keatite (silica) (space group No. 96) / HSE06 / calculated band gap 7.6 eV; vs expt.: SiO2 (quartz, P3121): band gap 9.0 eV (approximate)
Ca8Cr7AsF40 (space group No. 2) / r²SCAN+U / ΔH_f -3.5 eV atom⁻¹
Sc6TcPd5 (space group No. 65) / r2SCAN / K_0 124 GPa
ErFe2Co3 (space group P6/mmm) / r2SCAN / shear modulus 78 GPa / tensile modulus 199 GPa
CBrF3 (Halon 1301) (space group No. 36) / r²SCAN+rVV10 / ΔH_f -1.4 eV atom⁻¹
La15Cu16InO48 (space group No. 146) / r²SCAN+U / ΔH_f -2.2 eV atom⁻¹
PrAgAl2 (space group No. 166), (0001) surface / r2SCAN / r2SCAN molecular adsorption energy of CH4 -0.24 eV
Sc2Te3 (scandium(III) telluride) (space group No. 70) / the study of doping limits (r²SCAN+rVV10, against HSE06's band edges) / n-type doping limit below the conduction band minimum -0.63 eV / p-type doping limit relative to the valence band maximum -0.33 eV / lesser of the p-type doping limit above E_V and the n-type doping limit below E_C -0.63 eV